Calculated properties

* gas-phase ligand exchange SiH(CH3)3 + Si(CH3)3(N(CH3)2) → SiH(CH3)2(N(CH3)2) + Si(CH3)4: transition-state theory with Eckart tunneling on r²SCAN-D4//ωB97X-D3(BJ) (remark: not checked against measurements) decadic logarithm of the reaction rate constant in cm³ per molecule per second at 100 °C in the high-pressure limit -50.3, decadic logarithm of the reaction rate constant in cm³ per molecule per second at 200 °C in the high-pressure limit -43.3, decadic logarithm of the reaction rate constant in cm³ per molecule per second at 300 °C in the high-pressure limit -38.8, decadic logarithm of the reaction rate constant in cm³ per molecule per second at 400 °C in the high-pressure limit -35.6
* gas-phase ligand exchange Mo((CH3)3CN)2(N(CH3)2)2 + SiH2Cl2 → Mo((CH3)3CN)2(N(CH3)2)Cl + SiH2ClN(CH3)2: transition-state theory with Eckart tunneling on PW6B95-D3(BJ)//ωB97X-D3(BJ) (remark: not checked against measurements; overstated, as the saddle lies below the reactants) decadic logarithm of the reaction rate constant in cm³ per molecule per second at 100 °C in the high-pressure limit -16.8, decadic logarithm of the reaction rate constant in cm³ per molecule per second at 200 °C in the high-pressure limit -17.0, decadic logarithm of the reaction rate constant in cm³ per molecule per second at 300 °C in the high-pressure limit -17.0, decadic logarithm of the reaction rate constant in cm³ per molecule per second at 400 °C in the high-pressure limit -17.0
* gas-phase conversion of TaH2(CH3)Cl2 to TaH3Cl2 via protonolysis by H2 with release of CH4: transition-state theory with Eckart tunneling on ωB97M-V//ωB97X-D3(BJ) (remark: this method missed its lab check on rates) decadic logarithm of the reaction rate constant in cm³ per molecule per second at 100 °C in the high-pressure limit -22.1, decadic logarithm of the reaction rate constant in cm³ per molecule per second at 200 °C in the high-pressure limit -20.0, decadic logarithm of the reaction rate constant in cm³ per molecule per second at 300 °C in the high-pressure limit -18.7, decadic logarithm of the reaction rate constant in cm³ per molecule per second at 400 °C in the high-pressure limit -17.7
* gas-phase conversion of YCl3 to Y(HCOO)Cl2 via protonolysis by HCOOH with release of HCl: transition-state theory with Eckart tunneling on CCSD(T)//ωB97X-D3(BJ) (remark: the same calculation in ωB97M-V missed its lab check on rates; in ωB97M-V at 300 °C it's limited by collisions, so only an upper bound; overstated, as the saddle lies below the reactants; its basis overbinds saddles with such heavy atoms, so the barrier is probably too low) decadic logarithm of the reaction rate constant in cm³ per molecule per second at 100 °C in the high-pressure limit -9.4, decadic logarithm of the reaction rate constant in cm³ per molecule per second at 200 °C in the high-pressure limit -9.4, decadic logarithm of the reaction rate constant in cm³ per molecule per second at 300 °C in the high-pressure limit -9.4, decadic logarithm of the reaction rate constant in cm³ per molecule per second at 400 °C in the high-pressure limit -9.3
* gas-phase protolysis Ir(CH2CHCHCH2)Cp + CH3OH → Ir(CH2CHCHCH2)(CH3O) + CpH: transition-state theory with Eckart tunneling on PBE0-D3(BJ)//ωB97X-D3(BJ) (remark: the same calculation in ωB97M-V missed its lab check on rates) decadic logarithm of the reaction rate constant in cm³ per molecule per second at 100 °C in the high-pressure limit -33.3, decadic logarithm of the reaction rate constant in cm³ per molecule per second at 200 °C in the high-pressure limit -29.1, decadic logarithm of the reaction rate constant in cm³ per molecule per second at 300 °C in the high-pressure limit -26.4, decadic logarithm of the reaction rate constant in cm³ per molecule per second at 400 °C in the high-pressure limit -24.6
* gas-phase ligand exchange Ta(N(CH3)2)5 + BH3 → TaH(N(CH3)2)4 + BH2N(CH3)2: transition-state theory with Eckart tunneling on r²SCAN-D4//ωB97X-D3(BJ) (remark: not checked against measurements; in ωB97M-V at 300 °C it's limited by collisions, so only an upper bound; overstated, as the saddle lies below the reactants) decadic logarithm of the reaction rate constant in cm³ per molecule per second at 100 °C in the high-pressure limit -9.2, decadic logarithm of the reaction rate constant in cm³ per molecule per second at 200 °C in the high-pressure limit -9.2, decadic logarithm of the reaction rate constant in cm³ per molecule per second at 300 °C in the high-pressure limit -9.1, decadic logarithm of the reaction rate constant in cm³ per molecule per second at 400 °C in the high-pressure limit -9.1
* gas-phase oxidative addition CuCp + SiH2Cl2 → Cu(SiH2Cl)CpCl: transition-state theory with Eckart tunneling on CCSD(T)//ωB97X-D3(BJ) (remark: the same calculation in ωB97M-V missed its lab check on rates; overstated, as the saddle lies below the reactants; may be far slower at low pressure; its basis overbinds saddles with such heavy atoms, so the barrier is probably too low) decadic logarithm of the reaction rate constant in cm³ per molecule per second at 100 °C in the high-pressure limit -9.5, decadic logarithm of the reaction rate constant in cm³ per molecule per second at 200 °C in the high-pressure limit -9.5, decadic logarithm of the reaction rate constant in cm³ per molecule per second at 300 °C in the high-pressure limit -9.8, decadic logarithm of the reaction rate constant in cm³ per molecule per second at 400 °C in the high-pressure limit -10.3
* gas-phase ligand exchange between Hf(N(CH3)2)4 and SiHCl3 yielding Hf(N(CH3)2)3(SiCl3) and HN(CH3)2: transition-state theory with Eckart tunneling on ωB97M-V//ωB97X-D3(BJ) (remark: not checked against measurements) decadic logarithm of the reaction rate constant in cm³ per molecule per second at 100 °C in the high-pressure limit -22.3, decadic logarithm of the reaction rate constant in cm³ per molecule per second at 200 °C in the high-pressure limit -20.8, decadic logarithm of the reaction rate constant in cm³ per molecule per second at 300 °C in the high-pressure limit -19.8, decadic logarithm of the reaction rate constant in cm³ per molecule per second at 400 °C in the high-pressure limit -19.1